HSE06 ΔSCF on r2SCAN+rVV10 geometries gives a Cl atom (in BCl2; bonded to B, and to Al of the surface) of reacted BCl3 (split into BCl2 (on Al and O) and Cl (on Al)) on bare a-Al$_{2}$O$_{3}$ (adsorbed at a surface density of 0.90 × 10¹⁴ per cm²) (remark: not checked against measurements; one small patch, and a learned potential made the glass; other products may be lower) a Cl 2p3/2 BE shift (reference: Cl attached to B in BCl$_{3}$ vapor) of -1.05 eV. HSE06 on r2SCAN geometries gives an O atom (of a hydroxyl; neighbours Zn at 1.92 Å (which has 4 O), Zn at 2.02 Å (4 O), In at 2.34 Å (6 O); H at 1.031 Å; 1.03 Å from the defect) at interstitial H (charge +1; as a hydroxyl; nearest metals Zn at 2.3 Å, Zn at 2.4 Å, Zn at 2.5 Å, In at 2.6 Å and Zn at 2.7 Å) in a-InZnO (In:Zn = 1:2) (remark: such values missed their lab check; a learned potential made the glass; includes a lasting rearrangement of the glass) a ¹⁷O C_Q of -2.26 MHz and an asymmetry parameter η of the electric field gradient tensor of 0.65. DFT (r2SCAN) gives an O atom (bonded to 3 Ga; 2.71 Å from the defect) at an O vacancy holding one H (charge +1; as H on metal; the missing O was bonded to 3 Ga; nearest metals Ga at 1.9 Å, Ga at 2.1 Å, Ga at 2.1 Å, Ga at 3.0 Å and Ga at 3.2 Å) in a-Ga$_{2}$O$_{3}$ (remark: such values missed their lab check; a learned potential made the glass) a ¹⁷O C_Q of 6.36 MHz and an asymmetry parameter η of the electric field gradient tensor of 0.31. DFT (r2SCAN) predicts that a complex of a substitutional aluminum impurity at the hafnium site and a substitutional silicon impurity at the hafnium site in hafnium dioxide [Pca2$_{1}$] (most stable configuration of each charge state) (remark: not checked against measurements) has a relaxation volume ΔV$_{rel}$ of the -1 charge state, Fermi energy at the valence band edge of 1.3 Å3, a relaxation volume (charge state -1, electron reservoir at the CBM) of -0.5 Å3, a biaxial strain coefficient of the formation energy ((001) plane, tensile strain positive) in charge state -1, Fermi energy at the valence-band maximum of -102 meV/% and a strain sensitivity of the charged-state formation energy at the VBM, q = -1, uniaxial tensile stress along [100], signed per unit tensile strain of -91 meV/%.